Calculated properties

RuNbO4 [C2/m] by DFT-r2SCAN → density 6.40 g/cm^3, cohesive energy 6.06 eV per atom, density of states at the Fermi energy 0.17 per eV per atom
ScFeIr [Imma] by DFT-r2SCAN → density 10.36 g/cm^3, signed distance to the hull of all other phases (positive above) 76 meV/atom, cohesive energy 5.94 eV per atom, density of states at the Fermi energy 0.54 per eV per atom
Co4Ga3Pb [R-3m] by DFT-r2SCAN → density 10.07 g/cm^3, signed distance to the hull of all other phases (positive above) 243 meV/atom, cohesive energy 3.68 eV per atom, density of states at the Fermi energy 0.34 per eV per atom
Tb2Pd2In [P4/mbm] by DFT-r2SCAN → density 9.76 g/cm^3, signed distance to the hull of all other phases (positive above) -17 meV/atom, density of states at the Fermi energy 0.50 per eV per atom
Th7Os3 [P6_3mc] by DFT-r2SCAN → density 13.22 g/cm^3, signed distance to the hull of all other phases (positive above) -51 meV/atom, cohesive energy 6.94 eV per atom, density of states at the Fermi energy 0.93 per eV per atom
Se [R-3] by r2SCAN+rVV10 → density 4.82 g/cm^3, signed distance to the hull of all other phases (positive above) 24 meV/atom, cohesive energy 2.68 eV per atom [observed: density = 4.71 g/cm³ (rhombohedral Se6 (cyclohexaselenium), 293 K, X-ray density, X-ray diffraction); Se (P3121): cohesive energy = 227 kJ/mol, or 2.35 eV per atom (atomisation energy)]
ScTaN2 [P6_3/mmc] by r2SCAN+rVV10 → density 9.89 g/cm^3, signed distance to the hull of all other phases (positive above) -83 meV/atom, cohesive energy 7.46 eV per atom, density of states at the Fermi energy 0.01 per eV per atom
Co7Ir [Fm-3m] by DFT-r2SCAN → density 10.91 g/cm^3, signed distance to the hull of all other phases (positive above) 12 meV/atom, cohesive energy 5.01 eV per atom, density of states at the Fermi energy 0.68 per eV per atom
Ga2Te3 [Cc] by r2SCAN+rVV10 → density 5.56 g/cm^3, signed distance to the hull of all other phases (positive above) -4 meV/atom, cohesive energy 3.10 eV per atom [observed: Ga2Te3 (F-43m): cohesive energy = 3.04 eV per atom (heats of formation); Ga2Te3 (sphalerite, F-43m): density = 5.75 g/cm³]
Ga4GeC4 [P6_3mc] by r2SCAN+rVV10 → density 6.04 g/cm^3, signed distance to the hull of all other phases (positive above) 457 meV/atom, cohesive energy 4.77 eV per atom
delafossite AgScO2 [R-3m] by DFT-r2SCAN → density 5.57 g/cm^3, signed distance to the hull of all other phases (positive above) -32 meV/atom, cohesive energy 5.64 eV per atom
CaCN2 [R-3m] by DFT-r2SCAN → density 2.30 g/cm^3, signed distance to the hull of all other phases (positive above) -453 meV/atom, cohesive energy 5.84 eV per atom [observed: density = 2.29 g/cm³ (hexagonal, 298 K)]
HgCdTeS [R3m] by r2SCAN+rVV10 → density 6.60 g/cm^3, signed distance to the hull of all other phases (positive above) 85 meV/atom, cohesive energy 2.30 eV per atom, density of states at the Fermi energy 0.01 per eV per atom
Tl2ZnSiTe4 [I-42m] by DFT-r2SCAN → density 6.70 g/cm^3, signed distance to the hull of all other phases (positive above) 0 meV/atom, cohesive energy 2.78 eV per atom
YGe64 [P-43m] by DFT-r2SCAN → density 5.24 g/cm^3, signed distance to the hull of all other phases (positive above) 65 meV/atom, cohesive energy 3.85 eV per atom, density of states at the Fermi energy 0.26 per eV per atom
CsBaAsS4 [Pnma] by DFT-r2SCAN → density 3.68 g/cm^3, signed distance to the hull of all other phases (positive above) -35 meV/atom, cohesive energy 3.75 eV per atom
Ba24Sr11LuO36 [Pmmm], no spin by r2SCAN0 → density 5.95 g/cm^3
Ti16MnC8As7 [P-6m2] by DFT-PBEsol → density 5.79 g/cm^3, signed distance to the hull of all other phases (positive above) 74 meV/atom, density of states at the Fermi energy 0.61 per eV per atom
AuCd8Zn7Sn16Sb32 [P-4] by r2SCAN+rVV10 → density 5.83 g/cm^3, signed distance to the hull of all other phases (positive above) 16 meV/atom, cohesive energy 2.73 eV per atom, density of states at the Fermi energy 0.15 per eV per atom
TbMn2Si2 [I4/mmm] by DFT-r2SCAN → density 6.49 g/cm^3, signed distance to the hull of all other phases (positive above) -55 meV/atom, density of states at the Fermi energy 0.62 per eV per atom
La2SbH3 [C2/m] by DFT-r2SCAN → density 5.91 g/cm^3, signed distance to the hull of all other phases (positive above) 11 meV/atom, cohesive energy 3.86 eV per atom
Cu7HgIn8Te16 [I-4] by HSEsol → density 6.17 g/cm^3, signed distance to the hull of all other phases (positive above) 34 meV/atom
CuGeAsSe [Pmn21] by DFT-r2SCAN → density 5.54 g/cm^3, signed distance to the hull of all other phases (positive above) 12 meV/atom, cohesive energy 3.47 eV per atom, density of states at the Fermi energy 0.08 per eV per atom
RbPt2S3 [R-3m] by DFT-r2SCAN → density 6.47 g/cm^3, signed distance to the hull of all other phases (positive above) -66 meV/atom, cohesive energy 4.32 eV per atom
Ag2Ga2SeS3 [C2] by DFT-r2SCAN → density 4.94 g/cm^3, signed distance to the hull of all other phases (positive above) 3 meV/atom, cohesive energy 3.46 eV per atom
BiAuO2 [R-3m] by DFT-r2SCAN → density 9.87 g/cm^3, signed distance to the hull of all other phases (positive above) 140 meV/atom, cohesive energy 3.57 eV per atom
La4Ru [Pnma] by r2SCAN+rVV10 → density 6.89 g/cm^3, signed distance to the hull of all other phases (positive above) 74 meV/atom, cohesive energy 4.86 eV per atom, density of states at the Fermi energy 0.84 per eV per atom
Ag2InGaSe4 [I-4] by r2SCAN+rVV10 → density 5.71 g/cm^3, signed distance to the hull of all other phases (positive above) 1 meV/atom, cohesive energy 3.36 eV per atom
Ba8Zn7Pt(CO3)8F16 [Pm] by DFT-r2SCAN → density 5.19 g/cm^3, signed distance to the hull of all other phases (positive above) 34 meV/atom, cohesive energy 5.23 eV per atom
Sr3N2 [Ia-3] by DFT-r2SCAN → density 4.20 g/cm^3, signed distance to the hull of all other phases (positive above) 20 meV/atom, cohesive energy 3.65 eV per atom
Zr2N [P42/mnm] by r2SCAN+rVV10 → density 6.78 g/cm^3, signed distance to the hull of all other phases (positive above) -34 meV/atom, cohesive energy 7.02 eV per atom, density of states at the Fermi energy 0.43 per eV per atom
NaDySe2 [R-3m] by r2SCAN+rVV10 → density 5.70 g/cm^3, signed distance to the hull of all other phases (positive above) -151 meV/atom